Calculated properties

DD-RSH-CAM gives Ru on Ge's site in Ge4SeS3 in P-1 (an ordered alloy, on the 2i site with 3 S neighbours at a mean 2.44 Å) (remark: less sure for a partly filled d or f shell; a charge may not be stable) an E(−/0) - E_VBM of 1.19 eV, an E_CBM - E(−/0) of 0.39 eV, an E(2−/−) - E_VBM of 1.36 eV and an E_CBM - E(2−/−) of 0.21 eV. DD-r²SCAN predicts that C on O's site next to Mg on Al's site in α-Al2O3 in R-3c (in its lowest form at each charge) (remark: its two charges lie on unlike sites or axes; not checked against measurements) has an E(0/+) - E_VBM of 4.24 eV, a linear pressure coefficient of ε(+1/0) − E_VBM of 7 meV/GPa and a pressure coefficient of the energy separation from the (+1/0) level up to the CBM of 43 meV/GPa. DD-r²SCAN predicts that Pd_Mg in MgO (net spin 2 μB at charge 0 and 1 μB at charge -1) has an E(−/0) - E_VBM of 5.46 eV and an E_CBM - E(−/0) of 3.17 eV. r2SCAN meta-GGA gives Ti_Hf-Vac_O in monoclinic HfO₂ in #14 (on the O site with 3 Hf neighbours at a mean 2.08 Å, net spin 0 μB at charge +2 and 1 μB at charge +1) (remark: this method missed its lab check) an E(+/2+) - E_VBM of 2.53 eV and an E_CBM - E(+/2+) of 2.05 eV. HISS gives Fe on Ga's site next to interstitial H in wurtzite GaN in P63mc (net spin 5 μB at charge +1 and 4 μB at charge 0, in a metastable form at charge +1) (remark: this method missed its lab check) an E(0/+) - E_VBM of 1.14 eV and an E_CBM - E(0/+) of 2.92 eV. r2SCAN meta-GGA gives an additional ruthenium atom in the amorphous Ge₂As₃Se₅ matrix (mean over cells' lowest sites) (remark: not checked against measurements; a learned potential made the glass; the guest binds to a flaw of the glass in some cells; charge or spin leaves the guest in some cells; a charge between them is left out, as it didn't stay on the guest; inside a band) an E(2+/4+) - E_VBM of -0.50 eV. G₀W₀@r²SCAN + r²SCAN relaxation energies gives Sn_Zn in ordered Mg₀.₅Zn₀.₅O in #26 (an ordered alloy) (remark: an unsure finite-size correction; the host's gap may be too narrow; not converged with the cell's size; not checked against measurements) an E(+/2+) - E_VBM of 3.25 eV. HSE06 hybrid DFT predicts that Ge_Si-Mg_Si in 4H-SiC (on the hexagonal site of Si and the quasi-cubic site of Si, net spin 2 μB at charge 0 and 1 μB at charge -1) (remark: the pair isn't bound at some charges) has an E(−/0) - E_VBM of 0.68 eV and an E_CBM - E(−/0) of 2.46 eV. DD-RSH-CAM gives Wᵢ in ordered Hf₀.₅Zr₀.₅O₂ in #2 (an ordered alloy) (remark: a lower state may be missing; spin-orbit coupling matters here, and is left out; less sure for a partly filled d or f shell; this method missed its lab check) an E(2−/0) - E_VBM of 5.73 eV and an E_CBM - E(2−/0) of 0.80 eV. HSEsol predicts that Ca_Ga-Ge_Ga in monoclinic Ga₂O₃ (in its lowest form at each charge) (remark: not checked against measurements) has an E(0/+) - E_VBM of 0.44 eV, a linear pressure coefficient of ε(+1/0) − E_VBM of 9 meV/GPa and a pressure coefficient of the energy separation from the (+1/0) level up to the CBM of 35 meV/GPa. DD-r²SCAN predicts that Y_La-Oᵢ in hexagonal La₂O₃ in #164 (in its lowest form at each charge) (remark: not checked against measurements) has an E(2−/0) - E_VBM of 2.76 eV, a linear pressure coefficient of ε(0/-2) − E_VBM of 31 meV/GPa and a pressure coefficient of the energy separation from the (0/-2) level up to the CBM of -28 meV/GPa. r2SCAN meta-GGA predicts that Cl_O in monoclinic ZrO₂ in #14 (on the O site with 3 Zr neighbours at a mean 2.09 Å, net spin 0 μB at charge +3 and 1 μB at charge +2, in a metastable form at charge +2) (remark: it has rearranged away from the named sites; the same atoms are lower as another defect; one charge is never the lowest (negative U); one charge would lose its carrier to a band; this method missed its lab check) has an E(2+/3+) - E_VBM of -0.12 eV and an E_CBM - E(2+/3+) of 4.27 eV. HSE06 hybrid DFT gives Hf_Al-Vac_N in AlN (net spin 0 μB at charge +2 and 1 μB at charge +1) (remark: the pair isn't bound at some charges) an E(+/2+) - E_VBM of 2.83 eV and an E_CBM - E(+/2+) of 2.76 eV. r²SCAN with HSE06 band edges gives Cu on Ge's site in diamond-cubic Ge in Fd-3m (remark: an unsure finite-size correction; spin-orbit coupling matters here, and is left out; less sure for a partly filled d or f shell; may be too deep; a charge may not be stable; only probably shallow; this method missed its lab check) an E(−/0) - E_VBM of 0.13 eV and an E_CBM - E(−/0) of 0.63 eV. Measurements on Ge (Fd-3m) find a defect level above the valence band of 0.04 eV (for Cu, acceptor) and a defect level below the conduction band of 0.26 eV (for Cu, acceptor). HSE06 hybrid DFT predicts that Al_Si-Si_Hf in hafnon (HfSiO₄) (in its lowest form at each charge) (remark: the pair may not be bound; not checked against measurements) has an E(3−/2−) - E_VBM of 5.88 eV, a linear pressure coefficient of ε(-2/-3) − E_VBM of 52 meV/GPa and a pressure coefficient of the energy separation from the (-2/-3) level up to the CBM of -27 meV/GPa. DD-r²SCAN gives S_N-Vac_B in cubic BN (in its lowest form at each charge) (remark: not checked against measurements) an E(2−/−) - E_VBM of 3.76 eV, a linear pressure coefficient of ε(-1/-2) − E_VBM of 17 meV/GPa and a pressure coefficient of the energy separation from the (-1/-2) level up to the CBM of -14 meV/GPa. DD-RSH-CAM predicts that Ti_In in ordered In₀.₅Al₀.₅P in #115 (remark: less sure for a partly filled d or f shell; this method missed its lab check) has an E(0/+) - E_VBM of 0.50 eV, an E_CBM - E(0/+) of 1.88 eV, an E(−/0) - E_VBM of 1.82 eV and an E_CBM - E(−/0) of 0.56 eV. HSE06 hybrid DFT predicts that Sn_Zn in ZnTe (in its lowest form at each charge) (remark: not checked against measurements) has an E(0/+) - E_VBM of 1.03 eV, a linear pressure coefficient of ε(+1/0) − E_VBM of 20 meV/GPa and a pressure coefficient of the energy separation from the (+1/0) level up to the CBM of 89 meV/GPa. r2SCAN meta-GGA gives Sb_Si-Vac_Si in zinc-blende Si₀.₅Ge₀.₅ (an ordered alloy, net spin 0 μB at charge +1 and 1 μB at charge 0) (remark: the same atoms are lower as another defect; the spin is unsure; this method missed its lab check) an E(0/+) - E_VBM of 0.10 eV and an E_CBM - E(0/+) of 0.67 eV. r²SCAN+rVV10 + spin-orbit coupling predicts that a vacancy of Pt beside an adatom of H in free-standing monolayer 1T-PtSe2 (remark: an unsure charge correction; such values missed their lab check) has an E(2−/−) - E_VBM of 1.93 eV, an E_CBM - E(2−/−) of -0.53 eV and a defect level ε(-1/-2) with respect to the vacuum level of -3.82 eV. DD-RSH-CAM gives Fe_Y in YAG (Y₃Al₅O₁₂) (remark: less sure for a partly filled d or f shell; the host's gap may be too wide; this method missed its lab check) an E(0/+) - E_VBM of 2.02 eV, an E_CBM - E(0/+) of 6.06 eV, an E(−/0) - E_VBM of 4.52 eV and an E_CBM - E(−/0) of 3.56 eV.